Simulation summary

compound	symmetry	case	functional	remark	result	expt.
beta-Mg3As2	P-3m1	-	PET-OMAD-S (machine-learned potential)	-	formation enthalpy -0.6 eV/atom	Mg3As2 (phase not stated): formation enthalpy -371.5 kJ/mol, or -0.7701 eV/atom (298 K)
2H-YCuO2	P63/mmc	-1.6% biaxial strain in the (10-10) plane	WC	-	computed band-gap energy 2.6 eV	unstrained YCuO2 (phase not stated): optical gap 3.5 eV
cubic AlRu₂Si	Fm3̄m	ε = +1% along [110], all other strain components zero	mTASK	-	DOS within ~0.2 eV of E_F 0.364 states/eV per atom; average v_F 7.182 10⁵ m/s	-
trigonal AgI₆LaNa₂	P3̄m1	-	PBEsol	without LO-TO splitting	highest optical phonon frequency at Γ 159 cm^-1	-
orthorhombic Bi₂O₇Sr₂	Imma	-	r2SCAN	-	lattice parameter a 7.813 Å; unit cell dimension b 10.81 Å; c-axis length 7.893 Å; volumetric mass density 7.026 g/cm3; average nearest-neighbor distance 2.154 Å	-
tetragonal AgPt₂Sc	P4/mmm	-	r2SCAN	-	volume 17 Å³/atom	-
TiNi6Si4	P-6m2	-	HSE12s	-	DOS within ~0.4 eV of E_F 0.358 states/eV per atom	-
monoclinic CdClIMgO₂Pb	Cm	-	PBEsol	-	volume 21 Å³/atom	-
PbHg3Se2Te2	Cm	-	r2SCAN	doubtful	directionally averaged hole effective mass (harmonic mean) 0.255 m0	-
monoclinic BaPb₃S₆Zn₂	C2/m	-	PBEsol	doubtful	directionally averaged hole effective mass (harmonic mean) 0.382 m0	-
hexagonal CaGa₃Ru₂	P6/mmm	-	r2SCAN	-	phonon-limited basal-plane resistivity at 300 K 91.94 micro-ohm cm; phonon-limited electrical resistivity ρ_c at 300 K 24.18 micro-ohm cm; λ_e-ph 0.482; mean free path of electrons at 300 K 4.497 nm	-
orthorhombic CoGaMoRh₅	Pmmm	-	r2SCAN	-	volume 13 Å³/atom	-